DFT results

* bare α-Al2O3(0001) slab, ordered monolayer of C6H6O (R-OH → RO* + H*, R = phenyl, H* on a surface anion), grafting density 2.56 molecules/nm², 1 per simulation cell: BEEF-vdW on rev-vdW-DF2 geometries (remark: this kind of calculation missed its lab check; such changes were mostly too negative) surface-dipole contribution to the work function change on coating (vacuum-level step, no band bending) -0.37 eV
* melt-quenched amorphous InGaZnO4 (quench rate 3 K/ps), Ga atom (neighbours O at 1.83, 1.90, 1.95 and 2.05 Å; H at 1.70 Å; nearest metal Zn at 2.90 Å; 1.7 Å from the defect) at interstitial H (charge -1; as H on metal; nearest metals Ga at 1.7 Å, Zn at 1.9 Å, Ga at 2.4 Å, Ga at 2.6 Å and Ga at 3.2 Å): LAK ΔSCF on r2SCAN geometries (remark: not checked against measurements; a learned potential made the glass; usually not the lowest form at this charge; without the cell's charged background, about 0.2 eV higher per unit of positive charge) Ga 2p core-level binding energy shift relative to the Ga average in the defect-free film -0.22 eV
* Rh2Si (Pnma), 0.2 at% Rh above stoichiometry: PBEsol + dilute-defect thermodynamics (remark: the same calculation in r2SCAN missed its lab check on diffusion in compounds; a lower path may exist) effective activation energy of Si vacancy diffusion along the c axis at 300 °C (formation + migration) 3.90 eV, effective activation energy for diffusion along c via the Rh antisite-vacancy pair at 300 °C (formation + migration) 3.59 eV, effective activation energy for divacancy-mediated diffusion along the c axis at 300 °C (formation + migration) 3.90 eV
* InN, Zn atom occupying an In lattice site, charge state -1, free-carrier scattering neglected, defect concentration 1 × 10²⁰ cm⁻³, directionally averaged: HSE06 (partly with r2SCAN force constants) + T-matrix and Boltzmann transport (remark: the same calculation in r2SCAN missed its lab check on dopants that give free carriers) κL (300 K, defect mass perturbation only) 93.6 W/m·K
* gaseous WO2(OEt)2, name: diethoxodioxotungsten: ωB97M-V//ωB97X-D3(BJ) oxygen 2p content of the orbital vacated by vertical electron removal 98 %, r.m.s. radius of the orbital that loses an electron on vertical ionisation 1.6 Å
* the gas-phase reaction Zn(thd)2 → Zn(thd) + thd, thd: 2,2,6,6-tetramethyl-3,5-heptanedionato: PBE0-D3(BJ) reactant Zn-O distance to the leaving group 1.931 Å, overall Wiberg-Mayer bond order between the leaving ligand and the rest of the complex 0.42, QTAIM charge of the leaving ligand in the reactant -0.69 e, electronic dissociation energy to unrelaxed fragments 473 kJ/mol
* bare (100) face of TiN, N atom (bonded to H and 2 C, and to Ti of the surface) of intact adsorbed HNMe2, at a coverage of 0.86/nm²: PBEsol ΔSCF on r2SCAN+rVV10 geometries (remark: its lab check passed, but had no case like this; the hole is probably overscreened in this small cell) N 1s core-electron binding energy (CEBE) from EF on a scale anchored to one measured line 401.04 eV, nitrogen 1s core-electron binding energy shift (ΔCEBE) from the same level in the substrate 3.60 eV
* bare cubic TaN(100), distorted, surface Ta atom (bonded to 5 N, and to As of the adsorbate; 0.6 Å below the adsorbate-free surface's top heavy atom; one of 2 alike) beside reacted AsH3 (split into AsH2 (on Ta) and H (on Ta)), coverage 0.65 per nm²: RPBE ΔSCF on r2SCAN+rVV10 geometries (remark: its lab check passed, but had no case like this; the thin slab distorts; the surface is metastable, as it has a lower form; the slab is probably too thin, so it may be 0.4 eV off; other products may be lower) tantalum 4f7/2 core-electron binding energy shift (ΔCEBE) from the same level in the substrate -0.33 eV
* dissociative electron capture by gaseous CuCl(OH) to give Cu(OH)⁻ and atomic chlorine: PBE0-D3(BJ)//ωB97X-D3(BJ) (remark: not checked against measurements; the double hybrid and the other functionals disagree) 0 K thermochemical limit for the reaction 2.27 eV
* Si-Br hydrolysis (aq., H3PO4-assisted, Si(SiH3)3-Br cluster for post-halogen-etch Si), explicit solvation by 3 further H2O, 1 mol dm⁻³ etchant, by an associative mechanism: r2SCAN-D4/SMD//B3LYP-D4 (remark: this method missed its lab check; no saddle was found, so a constrained structure stands in for it) activation free energy from the separated reactants to the first transition state (Si–O bond formation) at 25 °C 42.1 kJ/mol
* Al-for-Ti substitution in the Ti3AlC(001)/a-HfO2/Ti3AlC(001) stack, in the outermost electrode layer at interface 1, site coordinated by 4 Al, 1 C and 1 O, areal density 7.2×10¹³ cm⁻²: HSE06 (remark: one site in one model; run without spin; a hybrid's energy for a metal is a doubtful reference; not checked against measurements) E_f(EF = electrode Fermi level) vs. fcc Al and hcp Ti 0.82 eV
* the aqueous cleavage of the Si-O bond of Si(OH)2-O in the ring Si(OH)2O(Si(OH)2O)3 (a cluster model of SiO2) by F⁻, 3 further explicit waters, etchant at 1 mol/L, associative path: PBE0-D3(BJ)/SMD//B3LYP-D4 (remark: this method missed its lab check; the change with temperature is unreliable) common logarithm of the transition-state theory (TST) rate per bond per second in 1 molar etchant at 80 °C 4.2
* Mo(PhEt)2 adsorbed on Mo(110) precovered with 0.6 PhEt per nm², 1.75 nm² cell, PhEt: ethylbenzene: rev-vdW-DF2 net Bader charge of the adsorbate -0.73 e, adsorption-induced work function change -0.65 eV, highest harmonic vibrational frequency of the adsorbate 3091 cm^-1
* amorphous SiO2 with 4.1 OH per nm², N atom (in C12H31MoN4; bonded to C and Mo; accepting an H bond from O; one of 2 alike) of reacted Mo(NtBu)2(NMe2)2 (turned into C12H31MoN4 (with H from the slab, on O)), coverage 0.34 per nm²: PBEsol ΔSCF on r2SCAN+rVV10 geometries (remark: its lab check passed, but had no case like this; one small patch, and a learned potential made the glass; the surface is metastable, as it has a lower form; other products may be lower) nitrogen 1s ionisation energy referred to the adsorbate-free surface's vacuum level after calibration against a single measured line 402.47 eV
* 2-atom Rh cluster on bare C54-TiSi2(001), putative global minimum, including any reaction with the surface: r2SCAN+rVV10 (remark: this method missed its lab check; may include a change of the surface itself; it reacts with the surface, and a lower structure may well be missing; the thin slab distorts; the surface is metastable, as it has a lower form) energy gain per atom on clustering of isolated adatoms (positive if clustering is favourable) -0.69 eV
* the gas-phase dissociative electron attachment e⁻ + Si(SiCl3)Cl2 → Si(SiCl3)Cl + Cl⁻: ωB97M-V//ωB97X-D3(BJ) (remark: not checked against measurements) 0 K thermochemical limit for the reaction -0.24 eV